Calculated properties

Crystal, Space group, System, Method, Remark, Result, measured
In2CdO4, I41/amd, "Na at the Cd position, 1/4 substitution", OFR2, doubtful: it includes the strain energy of another functional's geometry, substitution energy 1.09 eV, -
RhCaSb2, P4/nmm, "(101)-oriented surface, 7.9 Å slab", r2SCAN+rVV10, doubtful, density of states within about 0.2 eV of the Fermi level 0.232 states/eV per atom, -
HfTa4C5, I4/mmm, -, PBEsol, without LO-TO splitting, highest zone-center phonon 656 cm⁻¹, -
TiHfGe, P-62m, "(10-10)-oriented surface, 18.2 Å slab", r²SCAN, -, surface energy 2.38 J/m², -
In2NiCa, Cmcm, "(001)-oriented surface, 15.0 Å slab", HSE06, -, work function 4.05 eV, -
In5Ga3P4As4, Cm, "neutral Ga-on-In antisite (site 2 of 5), 32-atom cell, from the pure elements", PBEsol, -, formation energy -0.24 eV, -
Hf2TiMoN2, Amm2, "(010) surface, 3.7 Å film", r2SCAN+D3(BJ)-ATM+SOC, -, density of states within about 0.2 eV of the Fermi level 0.935 states/eV per atom, -
SrVNiAs2, I-4m2, "Pt substituting for Ni, 1 in 5", PBEsol, -, substitution energy -0.19 eV, -
β-Al9Mn3Si, -, "Cd at the Al position (13-fold site), 1/18 substitution", vdW-DF2, "doubtful: the moment doesn't fit the electron count, so bands are partly filled on this k-mesh", net spin moment of the cell 5.412 μB; largest spin moment on one atom 1.275 μB, -
Al4B4P2Sb5As, P1, -, vdW-DF2, doubtful: it includes the strain energy of another functional's geometry, energy of mixing from Al2B2PAs3 and Al2B2PSb3 in the Cm structure 44.92 meV/atom, -
corundum-type In2S3, -, "Au at the In position, 1/12 substitution", LDA, -, theoretical widest gap near the Fermi level 0.228 eV; theoretical gap between filled and empty levels 0.228 eV, undoped In2S3 (I41/amd): band gap = 1.96 eV
Rh3ScSi7, R-3c, "Pb at the Si position (9-fold site), 1/28 substitution", r²SCAN, -, density of states within about 0.4 eV of the Fermi level 0.190 states/eV per atom, -
W2Ta2O11, R-3m, -, rVV10, without LO-TO splitting, highest zone-center phonon 1026 cm⁻¹, -
SnIn2GeO7, Cm, -, vdW-DF3-opt2, doubtful: it includes the strain energy of another functional's geometry, energy of mixing from In2Ge2O7 and In2Sn2O7 in the C2/m structure -8.294 meV/atom, -
AlZnPS, R3m, "(11-20)-oriented surface, 9.6 Å slab", r2SCAN+D3(BJ)-ATM, -, ionization energy 6.07 eV, -
ZnSr2NSb, P21/m, "neutral antisite Sr on the Zn sublattice, 30-atom supercell, referenced to the pure elements", HSE06, doubtful: it includes the strain energy of another functional's geometry, formation energy 1.56 eV, -
Pt3MnO8, -, "neutral vacancy on the O sublattice (next to 3 Pt) in a sheet, 36-site supercell", PBEsol, not the ground state, ionization energy 6.99 eV, -
Sn4Te3Se, Pm-3m, -, HISS, -, theoretical band gap 0.00 eV, -
Sc2MgN, P63/mmc, "(11-20)-oriented surface, 6.4 Å slab", HSE06, -, density of states within about 0.2 eV of the Fermi level 0.713 states/eV per atom, -
Nb3Si2, P4/mbm, -, HSE12s, -, density of states within about 0.4 eV of the Fermi level 0.446 states/eV per atom, -
In4Se3S, P-3m1, "neutral S vacancy, 48-atom cell, from the pure elements", optB88-vdW, doubtful: it includes the strain energy of another functional's geometry, formation energy 2.45 eV, -
MoTa4, -, "slab model of the (100) surface, parent-cubic {210} orientation, thickness of about 11 Å, with replacement of the outermost tantalum by zirconium", WC, -, theoretical band gap 0.00 eV, -
PdTi5, Cmmm, -, TPSS, doubtful: it includes the strain energy of another functional's geometry, formation energy -0.18 eV per atom, -
CuAu-type InCuS2, -, -, SCAN0, -, theoretical widest gap near the Fermi level 1.979 eV; theoretical gap between filled and empty levels 1.979 eV, "InCuS2 (tetragonal, I-42d): band gap = 1.5 eV (direct)"
Mo5W7, Cmmm, "neutral vacancy on the W sublattice (site 3 of 3), tungsten-rich, 24 atoms/cell", r²SCAN, -, formation energy 3.51 eV, -
AlZn2CaSi, I-4m2, "(100)-oriented surface, 8.0 Å slab", r²SCAN, -, theoretical band gap 0.00 eV, -
SbP5, P21/m, "(001)-oriented surface, 5.4 Å slab", r²SCAN, -, mean distance to the nearest neighbour 2.261 Å; distance between the film's outermost nuclei 4.721 Å; shortest distance between two atoms 2.199 Å, -
Pd6Ba2BAs, R-3m, "C at the B position, 1/4 substitution", SevenNet-0 (machine-learned potential), -, substitution energy 1.73 eV, -
GaHf6Sb2, P-62m, "(10-10)-oriented surface, 6.5 Å slab", HSE06, -, work function 3.96 eV, -
AlTa2HfC2, P63/mmc, -, vdW-DF-cx, -, formation energy -0.76 eV per atom, -
Pt4La3Ge2, C2/m, -, PBEsol, -, volume 22.1 Å³ per atom, -
V2SiO5, I41/amd, "Ge at the Si position, 1/4 substitution", MS0, -, net spin moment of the cell 16 μB; largest spin moment on one atom 1.880 μB, -